First-principles data

compound; space group; case; theory; result
Ga2OSc6; Fm-3m, #225; (110)-oriented surface, top layer half a plane of Sc, then Sc2Ga2O; r²SCAN; outer atoms move out from slab middle (Sc) -0.33 Å
LiS2Sb; R-3, #148; (10-11)-oriented surface, top layer Sb, then S; r²SCAN; outer atoms move out from slab middle (Sb) -0.06 Å
Ge3NiTb; Cmmm, #65; (131)-oriented surface, top layer NiGe3, then 2 Tb; r²SCAN; outer atoms move out from slab middle (Ni) -0.37 Å
C2Ge2La5; Pbam, #55; (010)-oriented surface, top layer La, then Ge; r²SCAN; outer atoms move out from slab middle (La) -0.10 Å
La2Y3Si4; P21/c; (001) surface, ending in half a plane of Y over La; r²SCAN; outer atoms move out from slab middle (Y) -0.17 Å
F10RbSm3; Fm-3m, #225; (110)-oriented surface, top layer F (out of 5 F), then 2 F, 2 Sm, 4 F (out of 5 F) and Rb2Sm2F6; r²SCAN; outer atoms move out from slab middle (F) 0.03 Å
shimazakiite-4O (calcium pyroborate); -; (100)-oriented surface, top layer CaO2 (out of Ca2BO4), then B, half a plane of O, BO (out of Ca2BO4), Ca2O3 (out of Ca2BO4), B, half a plane of O, CaBO2 (out of Ca2BO4) and Ca2BO4; r²SCAN; "outer atoms move out from slab middle (O) -0.04 Å; outer atoms move out from slab middle (Ca) -0.14 Å"
CuS2; Pa-3; (100) surface, ending in S over Cu; r²SCAN; outer atoms move out from slab middle (S) 0.02 Å
Cs2B12H12; Fm-3; (111) surface, ending in 3 H over Cs; r²SCAN; outer atoms move out from slab middle (H) 0.01 Å
Al4AuCu; P4/mmm, #123; (101)-oriented surface, top layer Al, then Al and CuAu; r²SCAN; outer atoms move out from slab middle (Al) -0.15 Å
Cu2MgY; P63/mmc, #194; (10-10)-oriented surface, top layer half a plane of Mg, then YCu2; r²SCAN; outer atoms move out from slab middle (Mg) -0.07 Å
Cs2KTbCl6; Fm-3m; (110) surface, ending in 2 Cl over Cs2KTbCl2; r2SCAN+rVV10; outer atoms move out from slab middle (Cl) -0.31 Å
AsCuSe; Pbcn, #60; (001)-oriented surface, top layer Cu, then AsSe and Se; r²SCAN; outer atoms move out from slab middle (Cu) -0.63 Å
Ca3SeS2; P-3m1; (10-10) surface, ending in Ca (out of CaS) over S (out of CaS) and CaSe; r²SCAN; outer atoms move out from slab middle (Ca) -0.47 Å
GeOSc; P4/nmm, #129; (100)-oriented surface, top layer GeOSc, then GeOSc; r²SCAN; "outer atoms move out from slab middle (Sc) -0.13 Å; outer atoms move out from slab middle (Ge) -0.13 Å; outer atoms move out from slab middle (O) 0.03 Å"
Nb5Ni4P4; I4/m, #87; (001)-oriented surface, top layer Nb5Ni4P4, then Nb5Ni4P4; r²SCAN; "outer atoms move out from slab middle (Nb) -0.17 Å; outer atoms move out from slab middle (Ni) -0.12 Å; outer atoms move out from slab middle (P) 0.12 Å"